DFT results

surface-hydroxylated (0001) α-Al$_2$O$_3$ (areal density of bridging OH = 15.3 nm⁻²), Al atom (bonded to 3 O, and to O of the surface) of intact adsorbed Al(OMe)3, adsorbate coverage of 0.73 per nm² | PBEsol ΔSCF on r2SCAN+rVV10 geometries (remark: its lab check passed, but had no case like this; its calibration, in a metal, may not carry over) | core-level Al 2p3/2 binding energy (from the vacuum level of the adsorbate-free surface, calibrated to one measured line) 78.19 eV